Calculated properties

| crystal | case | method | remark | core-level C 1s binding energy (from the vacuum level of the adsorbate-free surface, calibrated to one measured line) [eV] |
|---|---|---|---|---|
| dried non-crystalline SiO₂ with strained, surface-exposed Si and free OH at an areal density of 1.4 nm⁻² | C atom (bonded to H and 2 C; one of 5 alike) of intact adsorbed aniline, adsorbed at an areal density of 0.69/nm² | PBEsol ΔSCF on r2SCAN+rVV10 geometries | its lab check passed, but had no case like this; one small patch, and a learned potential made the glass; the surface is metastable, as it has a lower form | 290.70 |